Computed values

According to r2SCAN meta-GGA, an O atom (bonded to 1 In and 2 Ga; 3.32 Å from the defect) at an O vacancy (charge +2; the missing O was bonded to 3 In and 1 Ga; nearest metals In at 2.4 Å, In at 2.6 Å, Ga at 2.7 Å, In at 3.0 Å and Zn at 3.6 Å) in low-density a-InGaZnO4 (ρ = 4.75 g/cm³) (remark: not checked against measurements; a learned potential made the glass; the structure isn't a minimum in HSE06; includes a lasting rearrangement of the glass; without the cell's charged background, about 0.2 eV higher per unit of positive charge; with the core hole its sign may differ) has an initial-state O 1s binding-energy shift (relative to its element's mean in the defect-free film) of -0.10 eV and an initial-state O 1s binding-energy shift (relative to the same atom without the defect) of 0.08 eV.